Simulation summary

Au₅Ag₄Al (No. 123), (110) slab, film 6.2 angstroms in thickness / HSE (remark: doubtful: it includes the strain energy of another functional's geometry) / surface energy: 0.91 J/m²
CsAgCdTe₂ (No. 119), (100) slab, film 9.1 angstroms in thickness / HSE / surface energy: 0.25 J/m²
MgAc₂O₄ (No. 139), (100) slab, film 9.8 angstroms in thickness / MACE-MPA-0 (machine-learned potential) / surface energy: 1.04 J/m²
YZr₃ (No. 194), (0001) slab, film 10.4 angstroms in thickness / SevenNet-l3i5 (machine-learned potential) / surface energy: 0.73 J/m²